At the RPBE//rev-vdW-DF2 level, the bond scission of adsorbed CHNHC that gives CHNC* and H* on iridium (111) shows an activation energy (E_a) relative to the adsorbed reactant state of 1.53 eV.